crystal  symmetry  method  density [g/cm³]  cohesive energy [eV/atom]
LiFeS2  R3m  r²SCAN  2.66  3.86